When the (10-10) surface plane of BaNiGa₂ (R-3m, No. 166) (t_film = 3.6 Å) is calculated with r2SCAN meta-GGA, the work function is 3.4 eV.
We ran r2SCAN+D3(BJ)-ATM on the (0001) surface plane of Mg₄Cu₂Zn (R-3m, No. 166) (t_film = 21.1 Å) and found that its work function is 3.3 eV.
We ran DFT-LDA on Co_{Pd} in a sheet of FePd₂O₆ (1-in-8 replacement) and found that its work function is 7.3 eV.
When the (001) surface plane of Sc₃MnC₃ (Cmcm, No. 63) (t_film = 9.3 Å) is calculated with HSE06 hybrid DFT, the work function is 3.6 eV.
When the (0001) surface plane of Au₂Cu₃ (R-3m, No. 166) (t_film = 7.1 Å) is calculated with HSE12 (remark: doubtful), the work function is 4.6 eV.
We ran r2SCAN+SOC on the (0001) surface plane of TaSn₂ (P6₂22, No. 180) (t_film = 9.8 Å) and found that its work function is 4.3 eV.
We ran HSE06 hybrid DFT on the (10-10) surface plane of Zr₃FeAl₃Si₂ (P-62m, No. 189) (t_film = 17.1 Å) and found that its work function is 3.6 eV.
When the (110) surface of YB6 (Pm-3m) (5.8 Å film) is calculated with r2SCAN meta-GGA, the work function is 5.2 eV. As measured, YB6 (Pm-3m) has a work function of 2.22 eV (extrapolated to 0 K; increases linearly with temperature, thermionic emission).
When the (001) surface plane of A15 molybdenum (t_film = 3.1 Å) is calculated with DFT (PBEsol), the work function is 4.3 eV. Measurements on Mo (bcc, Im-3m) find a work function of 4.53 eV (single crystal, (001) face).
We ran BEEF-vdW on the (100) surface of CaY2O2 (I4/mmm) (9.7 Å film) and found that its work function is 2.8 eV.
When the (010) surface plane of MoNiB₂ (P2₁/m, No. 11) (t_film = 4.5 Å) is calculated with HSE06 hybrid DFT, the work function is 4.9 eV.
When the (010) surface plane of CoGa₂ (Cmcm, No. 63) (t_film = 12.6 Å) is calculated with MS-PBEl, the work function is 3.9 eV.